Q: What does r2SCAN+rVV10 give for HfTiC2 (space group R-3m)?
A: The V/N is 11.3 Å³/atom.

Task: estimate the DFT (r2SCAN) result for CsTlPb (space group Cm).
Answer: ΔH_f -0.26 eV/atom

Task: estimate the Boltzmann equation in r2SCAN result for NiTeO4 (space group P21/c) (remark: without scattering by spins).
Answer: ratio of maximum to minimum directional lattice thermal conductivity at 300 K from the Boltzmann transport equation with the r2SCAN functional 1.62, lattice thermal conductivity along the least conductive direction at 300 K (BTE, r2SCAN) 15.61 W/(m·K) and directionally averaged lattice thermal conductivity κ_L at 300 K from the r2SCAN phonon BTE 19.04 W/(m·K)

Task: estimate the DFT (r2SCAN) result for PrRu2SiC (space group Cmcm) (remark: 4f moments left out).
Answer: magnetization M 0.00 μB per atom

Q: What does DFT (r2SCAN) give for Sm2InTe (space group P4/mmm)?
A: The V/N is 28.6 Å³/atom.

Q: What does DD-r2SCANH with spin-orbit coupling give for RbLiCdTe2 (space group I-4m2)?
A: The DD-r2SCANH minimum direct gap minus fundamental gap is 0.00 eV.

Task: estimate the Boltzmann equation in r2SCAN result for CaAs2P (space group P-1).
Answer: proportion of κ_L due to wave-like phonon tunnelling at 300 K (Boltzmann equation, r2SCAN) 3.17 % and average phonon linewidth-to-frequency ratio at 300 K from the Boltzmann transport equation with r2SCAN 1.73 %

Task: estimate the G0W0 with spin-orbit coupling result for orthorhombic CaZrO3 (space group Pnma).
Answer: calculated energy gap 6.26 eV

Task: estimate the DFT (r2SCAN) result for BaSiTeO6 (space group P312).
Answer: a-axis lattice thermal conductivity at 300 K (r2SCAN, phonon BTE) 10.54 W/(m·K), κ_ph(300 K) parallel to b from the Peierls–Boltzmann equation at the r²SCAN level 10.54 W/(m·K), phonon thermal conductivity along the c axis at 300 K from r2SCAN Boltzmann transport calculations 4.97 W/(m·K), cutoff MFP giving half of the total lattice thermal conductivity at 300 K by the BTE with the r2SCAN meta-GGA 27.9 nm, average lattice thermal conductivity κ_L at 300 K without isotope scattering (Boltzmann transport equation, r2SCAN) 8.79 W/(m·K) and four-phonon scattering rate of heat-carrying phonons normalized to their total rate at 300 K (Boltzmann equation, r2SCAN functional) 5.5 %

Task: estimate the Boltzmann equation in r2SCAN result for orthorhombic MgSiN2 (space group Pna21) (temperature: 300).
Answer: directionally averaged lattice thermal conductivity κ_L at 300 K from the r2SCAN phonon BTE 58.26 W/(m·K), lattice thermal conductivity along the least conductive direction at 300 K (BTE, r2SCAN) 53.57 W/(m·K), ratio of maximum to minimum directional lattice thermal conductivity at 300 K from the Boltzmann transport equation with the r2SCAN functional 1.14, average phonon linewidth-to-frequency ratio at 300 K from the Boltzmann transport equation with r2SCAN 0.41 % and proportion of κ_L due to wave-like phonon tunnelling at 300 K (Boltzmann equation, r2SCAN) 0.53 %
As measured, MgSiN2 (Pna21) has a thermal conductivity of 23 W/(m K) (ceramic, 300 K).

Q: What does DFT (r2SCAN) give for Ba3Cu2O5 (space group Immm)?
A: The calculated energy gap is 0.90 eV.

Q: What does DFT (r2SCAN) give for Er2Fe3Al (space group R-3m)?
A: The density is 8.68 g/cm³, the signed distance to the hull of all other phases (positive above) is 22 meV atom⁻¹ and the DOS at the Fermi level is 0.69 per eV per atom.

Q: What does r2SCAN+rVV10, for one domain at 0 K give for LuGaO3 (space group P63cm)?
A: The magnitude of the longitudinal piezoelectric coefficient d_33 along c is 0.4 pC/N.

Task: estimate the DFT (r2SCAN) result for a Th4Ni2C5(110) slab (space group Pmmm) (no spin).
Answer: electron work function 2.73 eV

Task: estimate the DFT (r2SCAN) result for Ca3Rh7B2 (space group R-3m).
Answer: percentage of the positive CTE contribution offset by negative-Grüneisen modes at 300 K (r2SCAN) 0.00 %, α_V/3 at 300 K (r2SCAN, full QHA) 10.6 ppm/°C and thermally induced film stress on silicon per unit temperature difference (from the r2SCAN expansion coefficient) 1.66 MPa/K

Task: estimate the DFT (r2SCAN) result for ScPt5Al2 (space group I4/mmm).
Answer: root mean square Fermi velocity 7.66 10⁵ m/s, a-axis plasma energy ħω_p 3.93 eV, plasma frequency ω_p along b 3.93 eV and plasma frequency along the c axis 4.76 eV

Task: estimate the G₀W₀@r2SCAN, with spin-orbit coupling where it matters, at 300 K result for Ag2SiP2 (space group I-42d).
Answer: electron DOS effective mass (G0W0) 0.36 m₀

Task: estimate the Boltzmann equation in r2SCAN, with Cu's mass set to 200 result for CuPt2S4 (space group P2/m) (temperature: 300, mass of: Cu, mass: 200.0).
Answer: relative coherence contribution to the lattice thermal conductivity at 300 K (BTE, r2SCAN, one element's mass changed) 2.99 %, four-phonon contribution to the total scattering rate of heat-carrying phonons at 300 K with one element's mass modified (BTE, r2SCAN) 8.8 %, Λ_50 at 300 K (phonon BTE, r2SCAN, mass of one element changed) 80.9 nm, κ_ph,a (300 K, r2SCAN BTE, modified mass for one atomic species) 5.57 W/(m·K), phonon thermal conductivity along the b axis at T = 300 K from r²SCAN Boltzmann transport calculations with the mass of one atomic species modified 4.77 W/(m·K) and r²SCAN Boltzmann transport lattice thermal conductivity κ_lat along c at 300 K with an artificial mass for one element 4.20 W/(m·K)

Task: estimate the DFT (r2SCAN) result for Sr4PdO6 (space group R-3c).
Answer: density 5.65 g/cm³, signed distance to the hull of all other phases (positive above) -28 meV atom⁻¹ and energy of cohesion 5.02 eV/atom

Q: What does DFT (r2SCAN) give for Gd3FeO6 (space group Cmc21) (remark: without LO-TO splitting)?
A: The top zone-centre optical mode is 652 cm^-1.

Q: What does r2SCAN+rVV10 give for a Ti2Nb3Mo4(01-13) slab (space group P-3m1)?
A: The electron work function is 3.79 eV.

Q: What does DFT (r2SCAN) give for a HgCd2Te3(110) slab (space group Cmc21)?
A: The surface energy σ is 0.17 J/m^2.

Q: What does DFT (r2SCAN) give for a LaPd2Al2(112) slab (space group P4/nmm)?
A: The electron work function is 3.66 eV.

Q: What does DFT (r2SCAN) give for eta-Hf3N2 (space group R-3m)?
A: The phonon-limited resistivity at 300 K along the most conductive direction (r2SCAN) is 20.54 μΩ cm.